Computed values

Q: What does r2SCAN give for tetragonal FeIr3AgRh11 (P4/mmm, #123)?
A: The density of states N(E) averaged over approximately EF ± 0.4 eV is 1.141 states/eV per atom, the spin polarization near EF is -0.60 % and the largest on-site spin moment is 3.432 μ_B.

Task: estimate the BEEF-vdW result for B1 GaP.
Answer: density of states N(E) averaged over approximately EF ± 0.4 eV 0.473 states/eV per atom

Task: estimate the AM05 result for phosphorus substituting for arsenic (PAs) (site 1 of 3) in tetragonal Sr2AuCu3As4 (P-4m2, #115) (1 in 16).
Answer: density of states N(E) averaged over approximately EF ± 0.4 eV 0.344 states/eV per atom

Task: estimate the optB86b-vdW result for a neutral hydrogen interstitial defect (H(i)) in tetragonal Ca8PdAu5 (I-4, #82) (28-atom cell).
Answer: density of states N(E) averaged over approximately EF ± 0.4 eV 0.505 states/eV per atom

Q: What does PBEsol give for zinc substituting for iron (ZnFe) in orthorhombic FeN2 (Pnnm, #58) (1 in 8)?
A: The density of states N(E) averaged over approximately EF ± 0.4 eV is 0.716 states/eV per atom.

Task: estimate the r²SCAN+rVV10 result for a neutral rhodium monovacancy (VRh) (site 1 of 3) in orthorhombic Mo3Rh5 (Amm2, #38) (32-atom cell).
Answer: density of states N(E) averaged over approximately EF ± 0.4 eV 0.794 states/eV per atom

Task: estimate the PBEsol result for monoclinic Mg19AlPd8Cu4 (Cm, #8).
Answer: density of states N(E) averaged over approximately EF ± 0.4 eV 0.337 states/eV per atom

Task: estimate the optB86b-vdW result for trigonal Pt5NiAl9 (P3m1, #156).
Answer: density of states N(E) averaged over approximately EF ± 0.4 eV 0.206 states/eV per atom

Q: What does r²SCAN+SOC give for a neutral strontium monovacancy (VSr) in trigonal ordered Ba0.5Sr0.5AgZn (P-3m1, #164) (24-atom cell)?
A: The density of states N(E) averaged over approximately EF ± 0.4 eV is 0.619 states/eV per atom.

Task: estimate the HSE06 result for tungsten substituting for zirconium (WZr) (15-fold site) in monoclinic Zr3Pd2Zn7 (C2/m, #12) (1 in 9).
Answer: density of states N(E) averaged over approximately EF ± 0.4 eV 0.582 states/eV per atom

Q: What does PBEsol give for tetragonal La2Cu4GeSb3 (P-4m2, #115)?
A: The density of states N(E) averaged over approximately EF ± 0.4 eV is 0.232 states/eV per atom.

Task: estimate the PBEsol result for zirconium substituting for tungsten (ZrW) (11-fold site) in monoclinic WAl3 (C2/m, #12) (25% Zr).
Answer: density of states N(E) averaged over approximately EF ± 0.4 eV 0.353 states/eV per atom